- HfTiO4, (001) film, about 7 Å thick (on the ordered crystal's own axes), with Se for the outermost O: WC theoretical band gap 1.28 eV
- PtNi₃Co₂Fe₂ (I4mm): GGA-PBEsol formation energy -0.04 eV per atom
- NdNaS₂ (R3̄m): GGA-PBE volume 24.5 Å³ per atom
- Al₃ScN₄ (Pm3̄m): SevenNet-0 (machine-learned potential) highest zone-centre vibration of the computed cell 713.4 cm⁻¹, energy of mixing from ScN and AlN in the Fm-3m structure 156.0 meV/atom
- MgBaF₂Cl₂ (Cm), point defect Se_Cl (site 2 of 4), sublattice concentration 1/8: GGA-PBE net spin moment of the cell 0.999 μB, largest spin moment on one atom 0.431 μB
- PtTiSi (010) (Pnma), 9.4 Å slab: HSEsol theoretical band gap 0.00 eV
- HfTe₂ (P3̄m1), point defect Te_Hf×, 27-site supercell, μ_Hf at the Hf-rich limit: GGA-PBE (remark: doubtful: it includes the strain energy of another functional's geometry) formation energy 5.34 eV
- Li2VO2F (C2/m), (110) surface, 7.9 Å film: GGA-PBE theoretical smallest direct gap 0.510 eV